According to PBE0-D3(BJ)/SMD//B3LYP-D4, the aqueous cleavage of the Si-N bond of Si(NHSiH3)2F-NHSiH3 (a cluster model of silicon nitride) by HCl (3 further explicit waters, etchant at 1 mol/L, its parts already together, associative path) (remark: this method missed its lab check; the change with temperature is unreliable; ωB97M-V's Si-N barriers are far below those from measured etch rates) has a base-10 logarithm of the per-bond Eyring rate in s⁻¹ at 80 °C and a pre-associated etchant concentration of 1 mol L⁻¹ of 0.9.